Computed values

Compound & Symmetry & System & Functional & Remark & Step-edge dipole p$_{step}$ per unit cell along the step (positive if the work function drops) [D] \\
\hline
MoSi$_{2}$ (molybdenum disilicide) & - & surface step with line direction [1-11] on the (110) plane, C11b structure, unreconstructed, one layer high, from the vicinal (4 3 -1) surface with terraces 13.7 Å wide, second lowest-energy edge termination in PBEsol at midway chemical potentials, whose least coordinated atom is Si with 5 neighbours, with 1 more Si atom per period than the crystal and its terraces would have & LDA on rescaled PBEsol geometries & such dipoles came out smaller than the few measured ones & -0.512 \\
Cu (copper) & Fm-3m & A-type step on the (111) surface, unreconstructed, monatomic step, from vicinal (223), terrace width 10.2 Å & r²SCAN+rVV10 on rescaled PBEsol geometries & such dipoles came out smaller than the few measured ones & 0.135 \\
CoSi2 & - & B step (close-packed, with a triangular microfacet) on the (111) surface, fluorite structure, unreconstructed, terrace ending in a whole Si-Co-Si layer, one layer high, from the vicinal (331) surface with terraces 7.6 Å wide, second lowest-energy edge termination in PBEsol at midway chemical potentials, whose least coordinated atom is Si with 4 neighbours, with 1 more Si atom per period than the crystal and its terraces would have & PBEsol & rough, as it depends on the slab's thickness; such dipoles came out smaller than the few measured ones & -0.092 \\
NiSi$_{2}$ (nickel disilicide) & - & open ledge with line direction [11-2] on the (111)-oriented surface, fluorite structure, unreconstructed, terrace ending in a whole Si-Ni-Si layer, one layer high, from the vicinal (021) surface with terraces 3.8 Å wide, third lowest-energy edge termination in PBEsol at midway chemical potentials, whose least coordinated atom is Si with 4 neighbours, stoichiometric & LDA on rescaled PBEsol geometries & such dipoles came out smaller than the few measured ones & -0.294 \\
NiAl (nickel monoaluminide) & Pm-3m & surface step running in the [011] direction on the (100) facet with aluminum termination, unreconstructed, one layer high, from the vicinal (3 -1 1) surface with terraces 6.1 Å wide, second lowest-energy edge termination in PBEsol at midway chemical potentials, whose least coordinated atom is Al with 6 neighbours, stoichiometric & r²SCAN+rVV10 on rescaled PBEsol geometries & rough, as it depends on the slab's thickness; such dipoles came out smaller than the few measured ones & 0.099 \\
TiN & Fm-3m & step along [011] on the (100) surface, unreconstructed, one layer high, from the vicinal (9 -1 1) surface with terraces 13.4 Å wide, second lowest-energy edge termination in PBEsol at midway chemical potentials, whose least coordinated atom is Ti with 3 neighbours, with 0.5 fewer N atoms per period than the crystal and its terraces would have & r²SCAN+rVV10 on rescaled PBEsol geometries & run without spin, though a magnetic state lies lower; such dipoles came out smaller than the few measured ones & -0.289 \\
Mo (molybdenum) & Im-3m & surface step with line direction [010] on the (100) plane, unreconstructed, monatomic step, from vicinal (301), terrace width 4.7 Å & RPBE on rescaled PBEsol geometries & such dipoles came out smaller than the few measured ones & -0.015 \\
RuAl & Pm-3m & step along [011] on the Al-ended (100) surface, unreconstructed, one layer high, from the vicinal (2 -1 1) surface with terraces 4.2 Å wide, second lowest-energy edge termination in PBEsol at midway chemical potentials, whose least coordinated atom is Al with 4 neighbours, with 1 more Al atom per period than the crystal and its terraces would have & PBEsol & such dipoles came out smaller than the few measured ones & -0.500 \\